Simulation summary

When a primary knock-on nitrogen atom in BN (hexagonal BN structure, bonded to 3 B, 192-atom cell at 0 K, at r2SCAN+rVV10's lattice, kicked about 3° off [-1010], 3° from pointing at a bonded neighbour, on a line that passes 0.1 Å from the B atom 1.4 Å ahead, one trajectory after a recoil of 88.7 eV) is calculated with r2SCAN (remark: not checked against measurements), the excess energy of the relaxed damaged cell over the undamaged cell is 10.98 eV. We ran r2SCAN molecular dynamics on a primary knock-on silicon atom in Si₂N₂O (sinoite structure, c < b < a, PKA bonded to 3 N and 1 O, 200-atom cell, 0 K, recoil along [-1 -0.34 0.94], 36° from the nearest bond direction, impact parameter 0.9 Å to the N atom 3.8 Å ahead) (remark: not checked against measurements; run without spin, though a magnetic state lies lower) and found that its E_stored (relaxed defects, E_PKA = 32.6 eV) is 15.86 eV. We ran r2SCAN on a primary knock-on arsenic atom in ordered In₀.₅Ga₀.₅As (zinc blende, CuAu-type order, NN shell 2 Ga + 2 In, N = 144 atoms, 0 K, recoil direction d = [-1, 0.89, 0.53] at 12° to the nearest bond, impact parameter 0.5 Å w.r.t. the Ga atom 2.4 Å ahead, one trajectory, E_recoil = 10.9 eV) (remark: not checked against measurements) and found that its excess energy of the relaxed damaged cell over the undamaged cell is 4.66 eV. We ran r2SCAN molecular dynamics on a primary knock-on oxygen atom in SiO₂ (α-quartz structure, PKA coordinated by 2 Si, 180-atom supercell, T = 0 K, recoil direction ~3° from [10-10] and 28° from the direction to a bonded neighbor, impact parameter 0.8 Å to the Si atom 1.4 Å ahead) (remark: not checked against measurements) and found that its E_stored (relaxed defects, E_PKA = 35.7 eV) is 5.16 eV, its E_stored (relaxed defects, E_PKA = 39.1 eV) is 8.88 eV and its E_stored (relaxed defects, E_PKA = 42.8 eV) is 9.05 eV. When a primary knock-on phosphorus atom in InP (F-43m) (PKA bonded to 4 In, 144-atom supercell, T = 0 K, recoil about 3° off [100] and 52° from the direction to a bonded neighbor, impact parameter 1.9 Å with the In atom 4.5 Å ahead, single trajectory at a PKA energy of 10.9 eV) is calculated with HSE06 on r2SCAN geometries (remark: not checked against measurements), the excess energy of the relaxed damaged cell over the undamaged cell is 6.01 eV.